Task: estimate the HSE result for the Σ9 (221)[1-10] symmetric tilt grain boundary in rock-salt MgO (remark: not checked against measurements).
Answer: work of separation 2.49 J/m²

Q: What does a collision-limit estimate on r2SCAN-D4//PBE0-D3(BJ) give for the gas-phase reaction [MnBr2]2 → 2 MnBr2 (remark: not checked against measurements; a ground state's spin is unsure)?
A: The log10 of an upper bound on the high-pressure rate constant in s⁻¹ (200 °C) is 2.5, the log10 of an upper bound on the high-pressure rate constant in s⁻¹ (300 °C) is 5.3 and the log10 of an upper bound on the high-pressure rate constant in s⁻¹ (400 °C) is 7.2.

Q: What does scalar-relativistic Hartree-Fock give for a two-atom system of uncharged Ar and Hg in free space (lowest electronic state found, classical scattering by the repulsive part of the potential, by centre-of-mass energy) (remark: not checked against measurements)?
A: The momentum-transfer cross section (at 100 eV) is 4.66 Å², the momentum-transfer cross section (at 300 eV) is 2.81 Å², the momentum-transfer cross section (at 1000 eV) is 1.52 Å² and the momentum-transfer cross section (at 3000 eV) is 0.784 Å².

Q: What does transition-state theory on HSE06-D3(BJ)//r2SCAN+rVV10 give for the reaction O-H* + SiHCl3 → O-SiHCl2* + HCl on a-SiO₂ (4.1 OH/nm²) (1.45 nm² cell, gas at 10 Pa) (remark: r2SCAN+rVV10 missed its lab check on sticking probabilities; one patch of a glass that a learned potential made; the reference surface relaxed to a lower form; the slab has a lower form)?
A: The log10 of the reverse rate constant in s⁻¹ (250 °C) is 2.0 and the log10 of the reaction probability per collision (250 °C) is -7.6.

Task: estimate the HSE result for an O vacancy with 2 N in place of 2 O beside it near the interface of amorphous Al2O3 on amorphous InGaZnO4 (6.4 Å into the amorphous InGaZnO4 from interface 1) (remark: one site in one model; includes a wider rearrangement of the stack; an unsure charge correction; this method missed its lab check).
Answer: transition level above valence band of amorphous InGaZnO4 (+4/+3) 1.52 eV

Q: What does r2SCAN + T-matrix and Boltzmann transport give for yttrium incorporated on the indium sublattice in ZnInGaO₄ (R3m) (ordered model, neutral, averaged over directions) (remark: this method missed its lab check; the real, disordered material conducts heat much less well)?
A: The lattice thermal conductivity at 300 K (1e17 defects/cm³) is 24.8 W/(m K), the lattice thermal conductivity at 300 K (1e18 defects/cm³) is 24.8 W/(m K), the lattice thermal conductivity at 300 K (1e19 defects/cm³) is 24.7 W/(m K), the lattice thermal conductivity at 300 K (1e20 defects/cm³) is 24.2 W/(m K) and the lattice thermal conductivity at 300 K (1e21 defects/cm³) is 20.7 W/(m K).

Q: What does HSE06 ΔSCF on r2SCAN+rVV10 geometries give for an O atom (bonded to C; 4.3 Å above the adsorbate-free surface's top heavy atom; one of 3 alike) of intact adsorbed W(CO)6 on adsorbate-free Si(100) with buckled Si-Si dimers in a p(2×2) arrangement (coverage 0.85 per nm²) (remark: its lab check passed, but had no case like this; at best metastable, as a reacted form is lower; less sure, as electrons probably drifted into a level that the hole pulls down)?
A: The core-level O 1s binding energy (from the vacuum level of the adsorbate-free surface, calibrated to one measured line) is 538.58 eV.

Q: What does harmonic transition-state theory on r2SCAN+rVV10//rev-vdW-DF2 give for the reaction Al(CH3)3Cl* + TaCl4* → Al(CH3)2Cl* + Ta(CH3)Cl4* on Al-terminated Al3Ta(110) (remark: the same calculation in rev-vdW-DF2 missed its lab check on barriers; the program warned about an electronic state)?
A: The log10 of the forward rate constant in s⁻¹ (200 °C, per site at unit coverages) is -1.6, the log10 of the forward rate constant in s⁻¹ (300 °C, per site at unit coverages) is 0.8 and the log10 of the forward rate constant in s⁻¹ (400 °C, per site at unit coverages) is 2.4.

Task: estimate the r2SCAN-D4//PBE0-D3(BJ) result for the gas-phase reaction SeHPh → Se + C6H6 (remark: not checked against measurements).
Answer: reaction enthalpy at 298 K 165.6 kJ/mol

Task: estimate the B3LYP-D4/C-PCM with 12 explicit outer waters result for [Ni(C₄H₅O₆)(H₂O)₄]⁺ dissolved in water (octahedral, triplet, ligand bound by 1 alcohol OH and 1 carboxyl O, protonated at alcohol O, carboxyl O and coordinated alcohol O; ligand, in any protonation state: L-tartrate).
Answer: mean bond length from Ni to the ligand's alcohol OH 2.070 Å, mean bond length from Ni to the ligand's carboxyl O 2.071 Å, mean bond length from Ni to water 2.095 Å, number of hydrogen bonds donated to the outer waters 9 and number of hydrogen bonds accepted from the outer waters 4

Task: estimate the r2SCAN with HSE06 band edges + a hydrogenic model with r2SCAN's band mass result for a lithium interstitial defect in corundum-type Ga₂O₃ (with chemical potentials relative to the elements of 0 eV for Li) (remark: a lower state may be missing; not checked against measurements).
Answer: formation energy with Fermi level at valence band top (charge 0) 0.43 eV

Q: What does DFT-LDA give for multilayer WSe₂ with 5 layers in AbA–BcB–AbA–BcB–AbA registry (sites lettered from the bottom, anions in capitals) (remark: not checked against measurements; the LDA lacks long-range dispersion)?
A: The interlayer binding energy (per interface) is 12.45 meV/Å².

Task: estimate the transition-state theory on rev-vdW-DF2//r2SCAN+rVV10 result for the reaction [C4H7O]* + Mo(CO)6 → [C4H7O]Mo(CO)5* + CO at a full inhibitor layer of butanal (bound by butanal → C4H7O* + ½ H2; 4.0 per nm²) on bare (110) face of tungsten (1.48 nm² cell, gas at 10 Pa) (remark: not checked against measurements; from a constrained structure, not a true saddle; the separated products may be too high; with estimated vibrations).
Answer: log10 of the net rate per site in s⁻¹, ignoring competing reactions (150 °C) -23.3, log10 of the net rate per site in s⁻¹, ignoring competing reactions (250 °C) -19.3 and log10 of the net rate per site in s⁻¹, ignoring competing reactions (350 °C) -16.6

Q: What does HSE06 (partly with r2SCAN force constants) + T-matrix and Boltzmann transport give for Al on Si's site in zinc-blende GeSi (F-43m) (ordered model, charge -1, no free-carrier scattering, 1e20 defects/cm³) (remark: the same calculation in r2SCAN missed its lab check on dopants that give free carriers; the change in the bonds probably reaches beyond the atoms calculated; the real, disordered material conducts heat much less well)?
A: The lattice thermal conductivity at 300 K (free paths limited by boundaries to 20 nm) is 9.58 W/(m K), the lattice thermal conductivity at 300 K (free paths limited by boundaries to 100 nm) is 23.8 W/(m K) and the lattice thermal conductivity at 300 K (free paths limited by boundaries to 1000 nm) is 54.1 W/(m K).

Q: What does r2SCAN+rVV10 give for the reaction SiMe2(tBu)(NMe2) → SiMe2(tBu)* + NMe2* (SiMe2(tBu)(NMe2) = (tert-butyl)(dimethylamino)dimethylsilane) on bare (111) face of copper (0.88 nm² cell)?
A: The Bader charge of the reacting Cu atom at the transition state is 0.20 e, the Bader charge of the reacting Si atom at the transition state is 2.26 e and the Bader charge of the reacting N atom at the transition state is -1.06 e.

Task: estimate the rev-vdW-DF2//r2SCAN+rVV10 result for the reaction Li(NMe2)* → Li vacancy + Li(NMe2)(g) at a top Li atom (originally bonded to 5 F) on LiF(100) (1.18 nm² cell) (remark: not checked against measurements).
Answer: desorption energy of the etch product 2.56 eV